Computed values

## V2Ru3Fe3 [R3m], Cu substituting for Fe (next to 1 Fe, 7 Ru and 6 V), 1 in 12
MACE-MPA-0 (machine-learned potential) results
substitution energy: 0.18 eV

## Ti6GaN [R-3]
DFT-r2SCAN results
DOS within ~0.2 eV of EF: 0.834 states/eV per atom

## Y12Ni6Sn [Im-3]
HISS results
DOS within ~0.4 eV of EF: 0.631 states/eV per atom

## In3NP2 [Cm], neutral indium monovacancy (V_{In}) (site 4 of 6), 36-site supercell, all Δμ = 0 relative to the elemental phases
SCAN+rVV10 results
remark: doubtful: it includes the strain energy of another functional's geometry
defect formation enthalpy ΔHf: 2.85 eV